Calculated properties

tetragonal B$_2$CrHf$_2$ [P4/mbm] / r2SCAN / Bader partial charge averaged over Hf sites: 1.54 e / Bader partial charge averaged over Cr sites: 0.03 e / Bader partial charge averaged over B sites: -1.56 e
monoclinic AuInMg$_3$ [C2/m] / r2SCAN / Bader partial charge averaged over Mg sites: 1.45 e / Bader partial charge averaged over Au sites: -2.52 e / Bader partial charge averaged over In sites: -1.82 e
orthorhombic In$_2$RuSc$_5$ [Pbam] / r2SCAN / Bader partial charge averaged over Sc sites: 1.36 e / Bader partial charge averaged over Ru sites: -2.87 e / Bader partial charge averaged over In sites: -1.95 e
tetragonal Mg$_5$PdRh$_4$ [P4/mmm] / r2SCAN / Bader partial charge averaged over Mg sites: 1.58 e / Bader partial charge averaged over Rh sites: -1.62 e / Bader partial charge averaged over Pd sites: -1.42 e
cotunnite-type strontium hydride / r2SCAN / Bader partial charge averaged over Sr sites: 1.49 e / Bader partial charge averaged over H sites: -0.74 e
cubic Ru$_2$ScV [Fm$\bar{3}$m] / r2SCAN / Bader partial charge averaged over Sc sites: 1.50 e / Bader partial charge averaged over V sites: 1.05 e / Bader partial charge averaged over Ru sites: -1.27 e
tetragonal Pt$_{12}$Rh$_3$Ru [P4/mmm] / r2SCAN / Bader partial charge averaged over Ru sites: 0.58 e / Bader partial charge averaged over Rh sites: 0.26 e / Bader partial charge averaged over Pt sites: -0.11 e
Mg30MnNbO32 [P4/mmm] / r2SCAN+U / Bader partial charge averaged over Mg sites: 1.74 e / Bader partial charge averaged over Mn sites: 1.46 e / Bader partial charge averaged over Nb sites: 1.38 e / Bader partial charge averaged over O sites: -1.72 e
monoclinic BaPdSr$_3$ [Pc] / r2SCAN+rVV10 / Bader partial charge averaged over Ba sites: 0.52 e / Bader partial charge averaged over Sr sites: 0.58 e / Bader partial charge averaged over Pd sites: -2.25 e
triclinic C$_7$H$_7$Cl$_5$Ru [P$\bar{1}$] / r2SCAN+rVV10 / Bader partial charge averaged over Ru sites: 1.00 e / Bader partial charge averaged over C sites: -0.03 e / Bader partial charge averaged over H sites: 0.13 e / Bader partial charge averaged over Cl sites: -0.34 e
monoclinic AsCd$_2$I$_3$Zn [Pm] / r2SCAN+rVV10 / Bader partial charge averaged over Cd sites: 0.66 e / Bader partial charge averaged over Zn sites: 0.73 e / Bader partial charge averaged over As sites: -0.72 e / Bader partial charge averaged over I sites: -0.45 e
monoclinic Cr$_2$FeSe$_4$ [C2/m] / r2SCAN / Bader partial charge averaged over Fe sites: 1.03 e / Bader partial charge averaged over Cr sites: 1.24 e / Bader partial charge averaged over Se sites: -0.88 e
hexagonal AgBi$_2$Ti$_6$ [P$\bar{6}$2m] / r2SCAN / Bader partial charge averaged over Ti sites: 0.97 e / Bader partial charge averaged over Ag sites: -2.28 e / Bader partial charge averaged over Bi sites: -1.76 e
In3SbS2 [Pmn21] / r2SCAN+rVV10 / Bader partial charge averaged over In sites: 0.84 e / Bader partial charge averaged over Sb sites: -0.44 e / Bader partial charge averaged over S sites: -1.04 e
tetragonal Mn$_3$Nb$_5$ [P4/mmm] / r2SCAN / Bader partial charge averaged over Nb sites: 0.45 e / Bader partial charge averaged over Mn sites: -0.74 e
triclinic C$_{19}$H$_{17}$ClO$_2$ [P$\bar{1}$] / r2SCAN+rVV10 / Bader partial charge averaged over C sites: 0.09 e / Bader partial charge averaged over H sites: 0.05 e / Bader partial charge averaged over O sites: -1.19 e / Bader partial charge averaged over Cl sites: -0.28 e
rhombohedral CuMnSTe [R3m] / r2SCAN / Bader partial charge averaged over Cu sites: 0.32 e / Bader partial charge averaged over Mn sites: 1.17 e / Bader partial charge averaged over Te sites: -0.37 e / Bader partial charge averaged over S sites: -1.12 e
triclinic C$_{26}$H$_{22}$N$_4$O$_4$ [P$\bar{1}$] / r2SCAN+rVV10 / Bader partial charge averaged over C sites: 0.25 e / Bader partial charge averaged over H sites: 0.13 e / Bader partial charge averaged over O sites: -1.24 e / Bader partial charge averaged over N sites: -1.07 e
orthorhombic As$_4$Sc$_3$Zr [Cmmm] / r2SCAN / Bader partial charge averaged over Sc sites: 1.66 e / Bader partial charge averaged over Zr sites: 1.77 e / Bader partial charge averaged over As sites: -1.69 e
Pd7Au [Fm-3m] / r2SCAN / Bader partial charge averaged over Pd sites: 0.02 e / Bader partial charge averaged over Au sites: -0.15 e
hexagonal Ac$_3$Cl$_3$O$_6$W [P6$_3$/m] / r2SCAN / Bader partial charge averaged over Ac sites: 2.33 e / Bader partial charge averaged over W sites: 3.06 e / Bader partial charge averaged over O sites: -1.28 e / Bader partial charge averaged over Cl sites: -0.78 e
orthorhombic BaFeO$_3$ [Cmcm] / r2SCAN+U / Bader partial charge averaged over Ba sites: 1.65 e / Bader partial charge averaged over Fe sites: 1.74 e / Bader partial charge averaged over O sites: -1.13 e
monoclinic NiSiZr [P2$_1$/m] / r2SCAN / Bader partial charge averaged over Zr sites: 1.55 e / Bader partial charge averaged over Ni sites: -0.61 e / Bader partial charge averaged over Si sites: -0.94 e
monoclinic NiPSe$_4$ [C2/m] / r2SCAN+rVV10 / Bader partial charge averaged over Ni sites: 0.51 e / Bader partial charge averaged over P sites: 0.50 e / Bader partial charge averaged over Se sites: -0.25 e
CsTl2CrCl6 [P21/c] / r2SCAN+U+rVV10 / Bader partial charge averaged over Cs sites: 0.88 e / Bader partial charge averaged over Tl sites: 0.74 e / Bader partial charge averaged over Cr sites: 1.67 e / Bader partial charge averaged over Cl sites: -0.67 e
tetragonal AgAuHfZr [P4mm] / r2SCAN / Bader partial charge averaged over Hf sites: 0.96 e / Bader partial charge averaged over Zr sites: 1.03 e / Bader partial charge averaged over Ag sites: -0.64 e / Bader partial charge averaged over Au sites: -1.19 e
rhombohedral Ga$_{12}$Mg$_6$Nb [R$\bar{3}$] / r2SCAN / Bader partial charge averaged over Mg sites: 1.51 e / Bader partial charge averaged over Nb sites: 0.73 e / Bader partial charge averaged over Ga sites: -0.82 e
anti-PbCl2-type caesium sulfide / r2SCAN+rVV10 / Bader partial charge averaged over Cs sites: 0.74 e / Bader partial charge averaged over S sites: -1.48 e
triclinic C$_{24}$H$_{36}$N$_{10}$Ni [P$\bar{1}$] / r2SCAN+rVV10 / Bader partial charge averaged over Ni sites: 0.94 e / Bader partial charge averaged over C sites: 0.40 e / Bader partial charge averaged over N sites: -1.27 e / Bader partial charge averaged over H sites: 0.06 e
Pd5Pt2Zn4 [C2/m] / r2SCAN / Bader partial charge averaged over Pd sites: -0.23 e / Bader partial charge averaged over Pt sites: -0.53 e / Bader partial charge averaged over Zn sites: 0.56 e
tetragonal NbNiPtRh [I$\bar{4}$m2] / r2SCAN / Bader partial charge averaged over Nb sites: 1.53 e / Bader partial charge averaged over Ni sites: -0.07 e / Bader partial charge averaged over Rh sites: -0.50 e / Bader partial charge averaged over Pt sites: -0.96 e
Cu3Cr8GeS16 [R3m] / r2SCAN / Bader partial charge averaged over Cu sites: 0.62 e / Bader partial charge averaged over Cr sites: 1.40 e / Bader partial charge averaged over Ge sites: 1.37 e / Bader partial charge averaged over S sites: -0.90 e